DFT results

Q: What does BEEF-vdW on rescaled rev-vdW-DF2 geometries give for substitutional Ir at the Co site 0.7 Å below the Si-terminated CoSi₂(111) surface (remark: the same calculation in rev-vdW-DF2 missed its lab check on pure metals; the thin clean slab is slightly more stable with its upper planes slid)?
A: The formation energy of substitutional Ir on the Co site, referenced to solid Ir and ferromagnetic solid Co is -0.26 eV and the impurity segregation energy, E(this site) − E(same site type 3.8 Å deep) is -0.37 eV.

Task: estimate the BEEF-vdW on rescaled rev-vdW-DF2 geometries result for carbon replacing one silicon atom in the topmost atomic plane of the nickel/silicon-terminated (010) surface of NiSi (unit cell with b < a < c) (remark: the same calculation in rev-vdW-DF2 missed its lab check on pure metals).
Answer: substitution energy E_subst with CH₄ gas minus 2 H₂ as the C source and solid Si as the Si sink 3.50 eV and impurity segregation energy, E(this site) − E(same site type 5.0 Å deep) -0.77 eV